{"compound": "O vacancy near the o-Hf0.5Zr0.5O2(100)/a-Al2O3 interface", "system": "in orthorhombic Hf0.5Zr0.5O2, 5.9 Å from interface 1, at a mixed 1Hf/2Zr coordinated site", "method": "HISS", "remark": "one site in one model; a metastable level in HSE06; the defect moves or rebonds away from this site; the same calculation in HSE06 missed its lab check", "(+2/+1) charge transition level above the VBM of orthorhombic Hf0.5Zr0.5O2 [eV]": 5.49}
{"compound": "a Si vacancy with added 3 H near the interface of Si3N4 on Si(001)", "system": "1.2 Å into the Si from interface 1", "method": "hybrid DFT (HSE06)", "remark": "one site in one model; this method missed its lab check", "energy of the 0/-1 charge transition level above the valence-band maximum of silicon [eV]": 0.81}
{"compound": "an O vacancy near the interface of orthorhombic HfO2(100) on amorphous SiO2", "system": "2.1 Å into the amorphous SiO2 from interface 2, at a site bonded to 2 Si", "method": "hybrid DFT (HSE06)", "remark": "one site in one model; a metastable level; not converged with the cell's size; this method missed its lab check; includes rebonding", "unrelaxed +2 → +1 transition level above the valence band of orthorhombic HfO2 [eV]": 5.67, "E_rel (q: +2 → +1, after the vertical transition) [eV]": 3.24, "offset ΔQ of the potential energy minima in the configuration coordinate diagram, +2/+1 [amu^½ Å]": 19.9}
{"compound": "bare Cu(100)", "system": "band of the antisymmetric Si-C stretch of CH3 bonded to Si (mixed with the rock of CH3 bonded to Si; 2 modes per cell) at the reacting site after the step SiMe3(NMe2) → SiMe3* + NMe2*, 1.0 nm² cell", "method": "DFT-PBEsol", "remark": "not checked against measurements; the product may have lower forms", "surface-normal component of the infrared intensity per cell [km/mol]": 0.0}
{"compound": "α-cristobalite SiO2(101) with 4.9 single silanols per nm²", "system": "band of the O-H stretch of weakly hydrogen-bonded OH bonded to Si (the higher in wavenumber of 2 such; one mode per cell) at the reacting site before the step O-HfI3* + H2S → O-HfI2(SH)* + HI (earlier: HfI4 binds at O-H and loses I as HI), 1.6 nm² cell", "method": "r2SCAN+rVV10", "remark": "such values missed their lab check in r2SCAN+rVV10", "ω_harm [1/cm]": 3782, "harmonic freq. (deuterated, H → D) [1/cm]": 2755}
{"compound": "one-electron reduction of aqueous [TiCl(OH)(H2O)4]²⁺ to [TiCl(OH)(H2O)4]⁺", "method": "PBE0-D3(BJ)/SMD//B3LYP-D4 with 12 explicit outer waters", "remark": "the method's mean absolute error on like measurements is 0.19 V", "standard reduction potential on the SHE scale [V]": 0.20}
{"compound": "baddeleyite (ZrO2)", "system": "V_O-Ga_Zr complex, minimum-energy configuration at every charge state", "method": "hybrid DFT (HSE06)", "remark": "the supercell may bias an open shell's anisotropy; not checked against measurements", "gradient of formation energy against tensile biaxial strain, (001) plane, charge +2, p-type limit (E_F at VBM) [meV/%]": 88, "first derivative of the defect formation energy with respect to tensile strain, [100] uniaxial stress, q = +2, Fermi level pinned at the top of the valence band [meV/%]": 46}
{"compound": "self-supporting (101)-cut sheet of orthorhombic HfO2 (polar space group Pmn2_1, No. 31) made up of 6 layers of cations", "system": "hkl with respect to a = 3.4 Å, b = 5.1 Å, c = 3.8 Å, both surfaces with 1 adsorbed H2O per 26 Å² supercell, surfaces named by the as-cut polarization direction", "method": "PBEsol on r2SCAN+rVV10 geometries", "remark": "not checked against measurements; the film left that phase as it relaxed, and what it became depends on the search; sensitive to the arrangement of H", "E_vac(P+ face) − E_vac(P− face) [eV]": -0.32}
{"compound": "4H-SiC", "space_group": "P63mc", "system": "Mg_Si, 4H polytype, charge +1, C3v symmetry, local vibrational mode: the highest of 3, mostly of atoms other than the defect's Mg, 2-fold degenerate, in a phonon gap", "method": "HSE06 at r2SCAN's lattice", "remark": "its lab check passed, but had no case like this", "harmonic vibrational wavenumber [1/cm]": 662}
{"compound": "GaSb", "space_group": "F-43m", "system": "coherent twin boundary on (111), a rotation twin", "method": "LDA on r2SCAN geometries", "remark": "not checked against measurements", "fault energy per unit area [mJ/m²]": 21.7}
{"compound": "Si adatom on the Si-terminated (001) surface of MnP-type PdSi", "system": "lowest-energy termination, no surface reconstruction", "method": "PBEsol + transition-state theory with r2SCAN vibrations", "remark": "the same calculation in r2SCAN missed its lab check on pure metals' adatoms; a lower path may exist; a lower form of the defect may exist; may depend on the cell's size; this ideal face wouldn't be stable in equilibrium; an unusually large prefactor, for which the harmonic approximation is untested", "log10 of the single-defect diffusivity in the [010] direction in cm² s⁻¹ at 300 °C": -10.5}
{"compound": "BN", "system": "primary knock-on nitrogen atom, hexagonal BN structure, bonded to 3 B, 192-atom cell at 0 K, at r2SCAN+rVV10's lattice, kicked about 3° off [10-10], 57° from pointing at a bonded neighbour, on a line that passes 0.1 Å from the B atom 2.9 Å ahead, one trajectory after a recoil of 32.6 eV", "method": "DFT (r2SCAN)", "remark": "not checked against measurements", "E_stored (relaxed defect configuration) [eV]": 10.12}